Calculated properties

## Pd6Ag2BAs (R-3)
DFT-r2SCAN results
400–700 nm absorption cross section per volume of a sphere in water in the small-particle limit: 16 μm²/μm³
700–1350 nm absorption cross section per volume of a sphere in water in the small-particle limit: 5.2 μm²/μm³

## NiPt (Cmcm)
DFT-r2SCAN results
400–700 nm absorption cross section per volume of a sphere in water in the small-particle limit: 13 μm²/μm³
700–1350 nm absorption cross section per volume of a sphere in water in the small-particle limit: 3.6 μm²/μm³

## Mg₅Pd₆Au (Immm)
DFT-r2SCAN results
400–700 nm absorption cross section per volume of a sphere in water in the small-particle limit: 26 μm²/μm³
700–1350 nm absorption cross section per volume of a sphere in water in the small-particle limit: 4.4 μm²/μm³

## Zr2Ni2Ge (C2/c)
DFT-r2SCAN results
400–700 nm absorption cross section per volume of a sphere in water in the small-particle limit: 16 μm²/μm³
700–1350 nm absorption cross section per volume of a sphere in water in the small-particle limit: 4.8 μm²/μm³

## CaScGa3 (Cmcm)
DFT-r2SCAN results
400–700 nm absorption cross section per volume of a sphere in water in the small-particle limit: 19 μm²/μm³
700–1350 nm absorption cross section per volume of a sphere in water in the small-particle limit: 6.2 μm²/μm³

## Y7Ir2Se2 (Imm2)
DFT-r2SCAN results
400–700 nm absorption cross section per volume of a sphere in water in the small-particle limit: 18 μm²/μm³
700–1350 nm absorption cross section per volume of a sphere in water in the small-particle limit: 6.6 μm²/μm³

## RbAu₄In₂ (I4/mcm)
DFT-r2SCAN results
400–700 nm absorption cross section per volume of a sphere in water in the small-particle limit: 24 μm²/μm³
700–1350 nm absorption cross section per volume of a sphere in water in the small-particle limit: 5.8 μm²/μm³

## NdAuAl (Pnma)
DFT-r2SCAN results
400–700 nm absorption cross section per volume of a sphere in water in the small-particle limit: 21 μm²/μm³
700–1350 nm absorption cross section per volume of a sphere in water in the small-particle limit: 5.7 μm²/μm³

## La₃Pt₂B₂N₃ (I4/mmm)
DFT-r2SCAN results
400–700 nm absorption cross section per volume of a sphere in water in the small-particle limit: 15 μm²/μm³
700–1350 nm absorption cross section per volume of a sphere in water in the small-particle limit: 15 μm²/μm³

## BaCu₅As₃ (Cmcm)
DFT-r2SCAN results
400–700 nm absorption cross section per volume of a sphere in water in the small-particle limit: 12 μm²/μm³
700–1350 nm absorption cross section per volume of a sphere in water in the small-particle limit: 10 μm²/μm³

## Pt₃ZnAl₂ (P4/mmm)
DFT-r2SCAN results
400–700 nm absorption cross section per volume of a sphere in water in the small-particle limit: 19 μm²/μm³
700–1350 nm absorption cross section per volume of a sphere in water in the small-particle limit: 6.8 μm²/μm³

## Y₃Pd₂Ag (Cmmm)
DFT-r2SCAN results
400–700 nm absorption cross section per volume of a sphere in water in the small-particle limit: 33 μm²/μm³
700–1350 nm absorption cross section per volume of a sphere in water in the small-particle limit: 9.0 μm²/μm³

## Ti₂Pd₂Cu₂InAl (P-4m2)
DFT-r2SCAN results
400–700 nm absorption cross section per volume of a sphere in water in the small-particle limit: 13 μm²/μm³
700–1350 nm absorption cross section per volume of a sphere in water in the small-particle limit: 5.8 μm²/μm³

## GaBi₂ (P6/mmm)
r2SCAN+rVV10 results
400–700 nm absorption cross section per volume of a sphere in water in the small-particle limit: 11 μm²/μm³
700–1350 nm absorption cross section per volume of a sphere in water in the small-particle limit: 2.3 μm²/μm³

## gold (R-3m)
DFT-r2SCAN results
400–700 nm absorption cross section per volume of a sphere in water in the small-particle limit: 33 μm²/μm³
700–1350 nm absorption cross section per volume of a sphere in water in the small-particle limit: 0.59 μm²/μm³

## Sr₂Pt₄Ge₃Bi (P-4m2)
DFT-r2SCAN results
400–700 nm absorption cross section per volume of a sphere in water in the small-particle limit: 27 μm²/μm³
700–1350 nm absorption cross section per volume of a sphere in water in the small-particle limit: 5.3 μm²/μm³

## La2TaIr4Ge3 (P-4m2)
DFT-r2SCAN results
400–700 nm absorption cross section per volume of a sphere in water in the small-particle limit: 11 μm²/μm³
700–1350 nm absorption cross section per volume of a sphere in water in the small-particle limit: 5.7 μm²/μm³

## La₃CoIn (P6₃/mmc)
DFT-r2SCAN results
400–700 nm absorption cross section per volume of a sphere in water in the small-particle limit: 15 μm²/μm³
700–1350 nm absorption cross section per volume of a sphere in water in the small-particle limit: 4.1 μm²/μm³

## YCu₄In (F-43m)
DFT-r2SCAN results
400–700 nm absorption cross section per volume of a sphere in water in the small-particle limit: 13 μm²/μm³
700–1350 nm absorption cross section per volume of a sphere in water in the small-particle limit: 1.5 μm²/μm³

## LaNbRuGe₂ (I-4m2)
DFT-r2SCAN results
400–700 nm absorption cross section per volume of a sphere in water in the small-particle limit: 12 μm²/μm³
700–1350 nm absorption cross section per volume of a sphere in water in the small-particle limit: 5.1 μm²/μm³

## CsCl-type lithium auride
DFT-r2SCAN results
400–700 nm absorption cross section per volume of a sphere in water in the small-particle limit: 15 μm²/μm³
700–1350 nm absorption cross section per volume of a sphere in water in the small-particle limit: 2.9 μm²/μm³

## LaPdSn₃ (Pmn2₁)
DFT-r2SCAN results
400–700 nm absorption cross section per volume of a sphere in water in the small-particle limit: 13 μm²/μm³
700–1350 nm absorption cross section per volume of a sphere in water in the small-particle limit: 3.4 μm²/μm³

## SrNiIn₆ (P4/mmm)
DFT-r2SCAN results
400–700 nm absorption cross section per volume of a sphere in water in the small-particle limit: 12 μm²/μm³
700–1350 nm absorption cross section per volume of a sphere in water in the small-particle limit: 5.3 μm²/μm³

## ZrRh₆Zn₅ (Cmmm)
DFT-r2SCAN results
400–700 nm absorption cross section per volume of a sphere in water in the small-particle limit: 15 μm²/μm³
700–1350 nm absorption cross section per volume of a sphere in water in the small-particle limit: 6.3 μm²/μm³